DFT results

* InP (F-43m), in shear on (111) along [1-10], other stresses relaxed: r²SCAN true shear stress τ at γ = 21% 4.53 GPa, true shear stress τ at γ = 24.5% 4.92 GPa, true shear stress τ at γ = 28% 5.23 GPa, true shear stress τ at γ = 31.5% 5.41 GPa, true shear stress τ at γ = 35% 5.40 GPa, true shear stress τ at γ = 38.5% 5.10 GPa
* Nb (Im-3m), in shear on (112) along [-1-11], other stresses relaxed: r²SCAN true shear stress τ at γ = 1.4% 0.23 GPa